Simulation summary

compound, case, theory, remark, Fermi contact hyperfine constant of ⁷⁵As [MHz], "b(⁷⁵As) (anisotropic hf term, A∥ = a + 2b) [MHz]"
ZB GaAs, "O-for-As substitution, charge 0, spin 1/2, about C3v symmetry, nucleus: As with 4 Ga at 2.45 to 2.46 Å, 10.08 Å from the atom with the most spin, mean of 3 alike", DD-PBE0 on HSE06 geometries, this charge is never the stable one; the isotropic part lacks core polarization, 12.2, -0.30